When the aqueous equilibrium [VO(OH)2(H2O)2] ⇌ [VO(OH)3(H2O)]⁻ + H⁺ is calculated with ωB97M-V/C-PCM//B3LYP-D4 with no outer waters and a literature proton hydration energy (remark: the same calculation in ωB97M-V/SMD missed its lab check), the −log₁₀ Ka (T = 25 °C) is 6.0.

We ran ωB97M-V/SMD//B3LYP-D4 with no outer waters and a literature proton hydration energy on the reaction [Cu(C3H3O4)(H2O)2](aq) ⇌ [Cu(C3H2O4)(H2O)2]⁻(aq) + H⁺(aq) (ligand, in any protonation state: malonate) (remark: this method missed its lab check; the method's mean absolute error on like measurements is 4.1 log units) and found that its −log₁₀ Ka (T = 25 °C) is 7.1 and its standard Gibbs energy of reaction (ΔrG°) at 25 °C is 40.3 kJ/mol.

When H3PO2(aq) ⇌ H⁺(aq) + H2PO2⁻(aq) (ligand, in any protonation state: hypophosphite) is calculated with ωB97M-V/SMD//B3LYP-D4 with 12 explicit outer waters (remark: the method's mean absolute error on like measurements is 1.1 log units), the −log₁₀ Ka (T = 25 °C) is 1.9 and the standard Gibbs energy of reaction (ΔrG°) at 25 °C is 10.8 kJ/mol.

When the aqueous equilibrium C6H7NO6²⁻ ⇌ C6H6NO6³⁻ + H⁺ (ligand, in any protonation state: nitrilotriacetate) is calculated with ωB97M-V/C-PCM//B3LYP-D4 with no outer waters and a literature proton hydration energy (remark: the same calculation in ωB97M-V/SMD missed its lab check), the −log₁₀ Ka (T = 25 °C) is 19.1.

We ran r2SCAN-D4/SMD//B3LYP-D4 with no outer waters and a literature proton hydration energy on the loss of H⁺ from [YCl(H2O)7]²⁺ to form [YCl(OH)(H2O)6]⁺ in aqueous solution (remark: the same calculation in ωB97M-V/SMD missed its lab check; the method's mean absolute error on like measurements is 4.0 log units) and found that its −log₁₀ Ka (T = 25 °C) is 8.1.

When the deprotonation of [Hf(C4H3O6)(OH)(H2O)3] in water to give [Hf(C4H3O6)(OH)2(H2O)]⁻, H2O and H⁺ (ligand, in any protonation state: L-tartrate) is calculated with PBE0-D3(BJ)/SMD//B3LYP-D4 with no outer waters and a literature proton hydration energy (remark: the same calculation in ωB97M-V/SMD missed its lab check; the method's mean absolute error on like measurements is 4.1 log units), the −log₁₀ Ka (T = 25 °C) is 1.6.

When the aqueous equilibrium [Rh(OH)(H2O)5]²⁺ ⇌ [Rh(OH)2(H2O)4]⁺ + H⁺ is calculated with ωB97M-V/SMD//B3LYP-D4 with no outer waters and a literature proton hydration energy (remark: this method missed its lab check; the method's mean absolute error on like measurements is 4.1 log units), the −log₁₀ Ka (T = 25 °C) is -0.7 and the standard Gibbs energy of reaction (ΔrG°) at 25 °C is -4.0 kJ/mol.

We ran PBE0-D3(BJ)/SMD//B3LYP-D4 with no outer waters and a literature proton hydration energy on H⁺ release in aqueous medium ([Ge(C4H4O6)(OH)2(H2O)] + H2O ⇄ [Ge(C4H4O6)(OH)3(H2O)]⁻ + H⁺) (ligand, in any protonation state: L-tartrate) (remark: the same calculation in ωB97M-V/SMD missed its lab check; the method's mean absolute error on like measurements is 4.1 log units) and found that its −log₁₀ Ka (T = 25 °C) is 3.8.

When the loss of H⁺ from [MnF(H2O)5]²⁺ to form [MnF(OH)(H2O)4]⁺ in aqueous solution is calculated with ωB97M-V/SMD//B3LYP-D4 with 12 explicit outer waters (remark: this method missed its lab check; the method's mean absolute error on like measurements is 1.6 log units), the −log₁₀ Ka (T = 25 °C) is -0.5 and the standard Gibbs energy of reaction (ΔrG°) at 25 °C is -2.6 kJ/mol.

When the aqueous hydrolysis step [VO2F2]⁻ + H2O → [VO2F2(OH)]²⁻ + H⁺ is calculated with DLPNO-CCSD(T)/CBS//B3LYP-D4 plus ωB97M-V/SMD solvation with no outer waters and a literature proton hydration energy (remark: the same calculation in ωB97M-V/SMD missed its lab check; the method's mean absolute error on like measurements is 4.4 log units; a large T1 diagnostic), the −log₁₀ Ka (T = 25 °C) is 17.6.

When the deprotonation of [GeF2(OH)2(H2O)2] in water to give [GeF2(OH)3]⁻, H2O and H⁺ is calculated with r2SCAN-D4/SMD//B3LYP-D4 with no outer waters and a literature proton hydration energy (remark: the same calculation in ωB97M-V/SMD missed its lab check; the method's mean absolute error on like measurements is 4.0 log units), the −log₁₀ Ka (T = 25 °C) is -4.2.

When C4H4O4(aq) ⇌ H⁺(aq) + C4H3O4⁻(aq) (ligand, in any protonation state: maleate) is calculated with ωB97M-V/C-PCM//B3LYP-D4 with no outer waters and a literature proton hydration energy (remark: the same calculation in ωB97M-V/SMD missed its lab check), the −log₁₀ Ka (T = 25 °C) is 4.8.

We ran PBE0-D3(BJ)/SMD//B3LYP-D4 with no outer waters and a literature proton hydration energy on the loss of H⁺ from [Ga(OH)(H2O)5]²⁺ to form [Ga(OH)2(H2O)4]⁺ in aqueous solution (remark: the same calculation in ωB97M-V/SMD missed its lab check; the method's mean absolute error on like measurements is 4.1 log units) and found that its −log₁₀ Ka (T = 25 °C) is 1.1.

When the aqueous deprotonation reaction [Fe(C3H2O4)(H2O)4]⁺ → [Fe(C3H2O4)(OH)(H2O)3] + H⁺ (ligand, in any protonation state: malonate) is calculated with r2SCAN-D4/SMD//B3LYP-D4 with no outer waters and a literature proton hydration energy (remark: the same calculation in ωB97M-V/SMD missed its lab check; the method's mean absolute error on like measurements is 4.0 log units), the −log₁₀ Ka (T = 25 °C) is 0.9.

We ran ωB97M-V/SMD//B3LYP-D4 with no outer waters and a literature proton hydration energy on the aqueous-phase deprotonation [Fe(C6H5N3)(H2O)5]³⁺ → [Fe(C6H5N3)(OH)(H2O)4]²⁺ + H⁺ (ligand, in any protonation state: benzotriazole) (remark: this method missed its lab check; the method's mean absolute error on like measurements is 4.1 log units) and found that its −log₁₀ Ka (T = 25 °C) is -8.4 and its standard Gibbs energy of reaction (ΔrG°) at 25 °C is -48.1 kJ/mol.

We ran PBE0-D3(BJ)/SMD//B3LYP-D4 with no outer waters and a literature proton hydration energy on the aqueous deprotonation reaction [La(OH)2(H2O)5]⁺ → [La(OH)3(H2O)4] + H⁺ (remark: the same calculation in ωB97M-V/SMD missed its lab check; the method's mean absolute error on like measurements is 4.1 log units) and found that its −log₁₀ Ka (T = 25 °C) is 16.1.

We ran PBE0-D3(BJ)/SMD//B3LYP-D4 with no outer waters and a literature proton hydration energy on the aqueous deprotonation reaction [CoF2(H2O)4]⁺ → [CoF2(OH)(H2O)3] + H⁺ (remark: the same calculation in ωB97M-V/SMD missed its lab check; the method's mean absolute error on like measurements is 4.1 log units; a closed shell was kept, though an open one is lower) and found that its −log₁₀ Ka (T = 25 °C) is 3.8.

When the aqueous equilibrium [NbF4(OH)(H2O)] ⇌ [NbOF4(H2O)]⁻ + H⁺ is calculated with PBE0-D3(BJ)/SMD//B3LYP-D4 with no outer waters and a literature proton hydration energy (remark: the same calculation in ωB97M-V/SMD missed its lab check; the method's mean absolute error on like measurements is 4.1 log units), the −log₁₀ Ka (T = 25 °C) is -4.9.

We ran ωB97M-V/SMD//B3LYP-D4 with 12 explicit outer waters on the aqueous-phase conversion of [Ce(C3H2O4)(H2O)8]⁺ to [Ce(C3H2O4)(OH)(H2O)6] with release of H2O and H⁺ (ligand, in any protonation state: malonate) (remark: this method missed its lab check; the method's mean absolute error on like measurements is 1.6 log units) and found that its −log₁₀ Ka (T = 25 °C) is 5.1 and its standard Gibbs energy of reaction (ΔrG°) at 25 °C is 29.1 kJ/mol.

We ran r2SCAN-D4/SMD//B3LYP-D4 with 12 explicit outer waters on the reaction [Zn(C6H6O7)(H2O)3](aq) ⇌ [Zn(C6H5O7)(H2O)3]⁻(aq) + H⁺(aq) (ligand, in any protonation state: citrate) (remark: the same calculation in ωB97M-V/SMD missed its lab check; the method's mean absolute error on like measurements is 2.6 log units) and found that its −log₁₀ Ka (T = 25 °C) is 1.3.

We ran r2SCAN-D4/SMD//B3LYP-D4 with 12 explicit outer waters on the aqueous equilibrium [CrO2(O2)(H2O)] ⇌ [CrO2(O2)(OH)]⁻ + H⁺ (ligand, in any protonation state: peroxide) (remark: the same calculation in ωB97M-V/SMD missed its lab check; the method's mean absolute error on like measurements is 2.6 log units) and found that its −log₁₀ Ka (T = 25 °C) is 0.7.

We ran ωB97M-V/SMD//B3LYP-D4 with 12 explicit outer waters plus a DLPNO-CCSD(T) correction found without them on the aqueous equilibrium [Ir(OH)2(H2O)4]⁺ ⇌ [Ir(OH)3(H2O)3] + H⁺ (remark: the same calculation in ωB97M-V/SMD missed its lab check; the method's mean absolute error on like measurements is 1.9 log units) and found that its −log₁₀ Ka (T = 25 °C) is 5.5.

When the aqueous deprotonation reaction [Cd(NO3)(H2O)5]⁺ → [Cd(NO3)(OH)(H2O)4] + H⁺ (ligand, in any protonation state: nitrate) is calculated with DLPNO-CCSD(T)/CBS//B3LYP-D4 plus ωB97M-V/SMD solvation with no outer waters and a literature proton hydration energy (remark: the same calculation in ωB97M-V/SMD missed its lab check; the method's mean absolute error on like measurements is 4.4 log units), the −log₁₀ Ka (T = 25 °C) is 14.3.

When the aqueous-phase conversion of [YF2(H2O)6]⁺ to [YF2(OH)(H2O)4] with release of H2O and H⁺ is calculated with DLPNO-CCSD(T)/CBS//B3LYP-D4 plus ωB97M-V/SMD solvation with no outer waters and a literature proton hydration energy (remark: the same calculation in ωB97M-V/SMD missed its lab check; the method's mean absolute error on like measurements is 4.4 log units), the −log₁₀ Ka (T = 25 °C) is 11.7.

We ran PBE0-D3(BJ)/SMD//B3LYP-D4 with no outer waters and a literature proton hydration energy on the aqueous hydrolysis step [TiO(OH)3]⁻ + H2O → [TiO(OH)4]²⁻ + H⁺ (remark: the same calculation in ωB97M-V/SMD missed its lab check; the method's mean absolute error on like measurements is 4.1 log units) and found that its −log₁₀ Ka (T = 25 °C) is 21.7.

We ran PBE0-D3(BJ)/SMD//B3LYP-D4 with 12 explicit outer waters on the aqueous-phase deprotonation [Ni(H2O)6]³⁺ → [Ni(OH)(H2O)5]²⁺ + H⁺ (remark: the same calculation in ωB97M-V/SMD missed its lab check; the method's mean absolute error on like measurements is 2.2 log units; a ligand is largely a radical, so the oxidation state is only formal) and found that its −log₁₀ Ka (T = 25 °C) is -2.5.

When the aqueous-phase deprotonation [Au(NH3)2(H2O)2]³⁺ → [Au(NH3)2(OH)(H2O)]²⁺ + H⁺ is calculated with ωB97M-V/SMD//B3LYP-D4 with 12 explicit outer waters plus a DLPNO-CCSD(T) correction found without them (remark: the same calculation in ωB97M-V/SMD missed its lab check; the method's mean absolute error on like measurements is 1.9 log units; a structure keeps a stray imaginary mode), the −log₁₀ Ka (T = 25 °C) is -2.9.

When the acid dissociation [VO2Cl(OH)]⁻ ⇌ [VO3Cl]²⁻ + H⁺ in aqueous solution is calculated with DLPNO-CCSD(T)/CBS//B3LYP-D4 plus ωB97M-V/SMD solvation with no outer waters and a literature proton hydration energy (remark: the same calculation in ωB97M-V/SMD missed its lab check; the method's mean absolute error on like measurements is 4.4 log units; a large T1 diagnostic), the −log₁₀ Ka (T = 25 °C) is 13.6.

We ran r2SCAN-D4/SMD//B3LYP-D4 with 12 explicit outer waters on the aqueous equilibrium HF ⇌ F⁻ + H⁺ (remark: the method's mean absolute error on like measurements is 2.0 log units) and found that its −log₁₀ Ka (T = 25 °C) is 1.3.

We ran ωB97M-V/C-PCM//B3LYP-D4 with no outer waters and a literature proton hydration energy on the reaction [InCl3(H2O)3](aq) ⇌ [InCl3(OH)(H2O)2]⁻(aq) + H⁺(aq) (remark: the same calculation in ωB97M-V/SMD missed its lab check) and found that its −log₁₀ Ka (T = 25 °C) is 3.2.

We ran ωB97M-V/C-PCM//B3LYP-D4 with no outer waters and a literature proton hydration energy on the deprotonation of [Ta(C4H4O6)(OH)3(H2O)] in water to give [Ta(C4H3O6)(OH)3]⁻, H2O and H⁺ (ligand, in any protonation state: L-tartrate) (remark: the same calculation in ωB97M-V/SMD missed its lab check) and found that its −log₁₀ Ka (T = 25 °C) is -2.8.

When the reaction [HfCl3(OH)(H2O)2](aq) ⇌ [HfCl3(OH)2(H2O)]⁻(aq) + H⁺(aq) is calculated with r2SCAN-D4/SMD//B3LYP-D4 with 12 explicit outer waters (remark: the same calculation in ωB97M-V/SMD missed its lab check; the method's mean absolute error on like measurements is 2.6 log units), the −log₁₀ Ka (T = 25 °C) is 2.4.